According to r²SCAN, a La substitutional on Y in YScCu2Te4 (P2/m, monoclinic) (1 in 4) has a cell length a of 6.883 Å, a unit cell dimension b of 4.292 Å, a lattice constant c of 7.528 Å, an average bond length at the dopant site (6 nearest neighbors) of 3.149 Å and a volume change per atom of 1.581 %.

At the r²SCAN level, an As substitutional on Sb in Y5Sb3 (P6_3/mcm, hexagonal) (1 in 12) shows a cell length a of 8.945 Å, a lattice constant c of 6.320 Å, an average bond length at the dopant site (11 nearest neighbors) of 3.269 Å and a volume change per atom of -1.098 %.

At the r²SCAN level, FeCo2 (P4/mmm) shows a cell length a of 2.823 Å and a lattice constant c of 8.480 Å.

At the r²SCAN level, Cu substituting for Cr in TiCr2 (Fd-3m) (1 in 16) shows a cell length a of 6.827 Å, an average bond length at the dopant site (6 nearest neighbors) of 2.460 Å and a volume change per atom of 0.122 %.

At the r²SCAN level, a Mo substitutional on Zn in ZnN6 (C2, monoclinic) (12.5% Mo) shows a cell length a of 11.23 Å, a unit cell dimension b of 5.351 Å, a lattice constant c of 7.196 Å and a volume change per atom of 0.196 %.

At the GGA-PBEsol level, a S substitutional on Se (site 2 of 4) in KAsSe2 (Cc, monoclinic) (1 in 16) shows a cell length a of 7.717 Å, a unit cell dimension b of 10.65 Å, a lattice constant c of 12.54 Å, an average bond length at the dopant site (2 nearest neighbors) of 2.312 Å and a volume change per atom of -0.050 %.

At the GGA-PBEsol level, an Al substitutional on Fe (next to 4 Fe, 4 Ni and 4 Pt) in Fe3CoPt2Ni2 (Pmmm, orthorhombic) (1 in 12) shows a cell length a of 3.632 Å, a unit cell dimension b of 3.702 Å, a lattice constant c of 7.202 Å, an average bond length at the dopant site (12 nearest neighbors) of 2.611 Å and a volume change per atom of 0.462 %.

At the r²SCAN level, Cs2NaVI6 (P-3m1) shows a cell length a of 8.227 Å and a lattice constant c of 7.388 Å.

According to r2SCAN+D3(BJ), a Bi substitutional on Te in ZrTe2S6 (C2/m, monoclinic) (1 in 6) has a cell length a of 11.99 Å, a unit cell dimension b of 3.735 Å, a lattice constant c of 10.68 Å, an average bond length at the dopant site (6 nearest neighbors) of 2.778 Å and a volume change per atom of -0.071 %.

According to r²SCAN, Pt4AgZn5 (P4/mmm, tetragonal) has a cell length a of 2.856 Å, a lattice constant c of 17.73 Å, a density of 13.96 g/cm3, an average nearest-neighbor distance of 2.663 Å and a min. internuclear distance of 2.633 Å.

According to r²SCAN, a Na substitutional on Pt in L12 TiPt3 (1 in 24) has a cell length a of 3.926 Å, an average bond length at the dopant site (12 nearest neighbors) of 2.797 Å and a volume change per atom of 0.398 %.

At the r²SCAN level, ordered Ga0.375Al0.625P (R3m, rhombohedral) shows a cell length a of 3.868 Å and a lattice constant c of 75.78 Å.

At the r²SCAN level, ZrGe3 (Cmcm, orthorhombic) shows a cell length a of 3.871 Å, a unit cell dimension b of 19.79 Å, a lattice constant c of 3.832 Å, a density of 6.996 g/cm3, an average nearest-neighbor distance of 2.588 Å and a min. internuclear distance of 2.467 Å.

At the r²SCAN level, a Ti substitutional on Sc (site 1 of 3) in Sc3ZrGe2C2 (P3m1, trigonal) (1 in 12) shows a cell length a of 3.323 Å, a lattice constant c of 13.71 Å, an average bond length at the dopant site (3 nearest neighbors) of 2.153 Å and a volume change per atom of -1.332 %.

According to r2SCAN+D3(BJ), Bi substituting for Zr in Hf3ZrS7Te (P3m1) (1 in 4) has a cell length a of 3.689 Å, a lattice constant c of 24.17 Å, an average bond length at the dopant site (3 nearest neighbors) of 2.758 Å and a volume change per atom of 1.492 %.

According to r²SCAN, Mo substituting for Ga in Ga2Te5 (I4/m) (1 in 8) has a cell length a of 8.128 Å, a lattice constant c of 6.983 Å, an average bond length at the dopant site (4 nearest neighbors) of 2.636 Å and a volume change per atom of 0.451 %.